Calculated properties

RPA@r2SCAN run on MgB₂GeO₆ (R-3, #148) finished: heat of formation = -2.53 eV/atom
hybrid DFT (HSE06) run on FrOsF₆ (R-3, #148) finished: heat of formation = -2.30 eV/atom
hybrid DFT (HSE06) run on Sn3Ge (C2/m) finished: heat of formation = 0.07 eV/atom
PET-OMAD-S (machine-learned potential) run on RbKNaSb (P6₃mc, #186) finished: heat of formation = -0.42 eV/atom
SevenNet-l3i5 (machine-learned potential) run on YCoAl2 (Cmcm) finished: heat of formation = -0.58 eV/atom
DFT-PBEsol run on Hf₂PdCu₂ (I4/mmm, #139) finished: heat of formation = -0.30 eV/atom
DFT-PBEsol run on MgZn₃Zr₄Rh₄ (I4mm, #107) finished: heat of formation = -0.51 eV/atom
hybrid DFT (HSE06) run on Ga₃SnCN₃ (Pm, #6) (remark: doubtful: it includes the strain energy of another functional's geometry) finished: heat of formation = -0.12 eV/atom